Simulation summary

At the SCAN level, KNaGeF6 [F-43m] (-1.5% biaxial strain in the (001) plane) shows an E(ε) − E(0) of 3.264 meV/atom and an average in-plane normal stress (+ tensile, − compressive) of -1.917 GPa.
At the LDA level, ordered Mo0.5W0.5S2 [No. 187] (remark: doubtful: it includes the strain energy of another functional's geometry) shows a formation energy of -1.06 eV atom⁻¹.
According to MACE-MPA-0 (machine-learned potential), TaMo2CrN4 [No. 156] has a volume of 10.0 Å³ per atom.
At the PBEsol level, ScGaN2 [C2/m] shows a calculated density of 5.732 g/cm^3, a mean nearest-neighbor separation of 2.089 angstrom, an a-axis length of 10.27 angstrom, a b-axis lattice constant of 3.119 angstrom, a lattice constant c of 8.549 angstrom and a lattice parameter β (conventional cell) of 115.0 °.
At the rev-vdW-DF2 level, ordered ReSe0.5Te1.5 [No. 156] (remark: doubtful) shows a maximum site-projected spin moment of 0.520 Bohr magnetons.
According to PBEsol, TiNbS4 [No. 65] has a calculated density of 3.845 g/cm^3, a mean nearest-neighbor separation of 2.378 angstrom, an a-axis length of 8.308 angstrom, a b-axis lattice constant of 8.426 angstrom, a lattice constant c of 3.319 angstrom and a S-site bond length averaged over the 3 nearest neighbours of 2.412 angstrom.
At the Stillinger-Weber (force field) level, CdHgSTe [P3m1] (-1% biaxial strain in the (0001) plane) (remark: without LO-TO splitting) shows a highest-frequency Γ mode without LO–TO splitting of 333 cm^-1.
According to r2SCAN, IrMoO5 [No. 38] (ε_biax = -0.8% in the (001) plane) has a volume of 12.9 Å³ per atom.